Calculated properties

crystal & system & theory & remark & change in defect formation energy at -1.5% volumetric strain under hydrostatic deformation, charge state 0 [meV] & change in defect formation energy at +1.5% volumetric strain under hydrostatic deformation, charge state 0 [meV] & strain-induced shift in formation energy under -2% in-plane biaxial strain on (001), charge state q = 0 [meV] & strain-induced shift in formation energy under +2% in-plane biaxial strain on (001), charge state q = 0 [meV] & E_form(ε = -1%) − E_form(ε = 0), uniaxial σ ∥ [100], q = 0, lowest-energy orientation [meV] & E_form(ε = +1%) − E_form(ε = 0), uniaxial σ ∥ [100], q = 0, lowest-energy orientation [meV] \\
\hline
GaN & Fe_Ga-Cd_Ga complex, most stable geometry for each charge state & HSE06 & not checked against measurements & 155 & -152 & 232 & -280 & 2 & -68 \\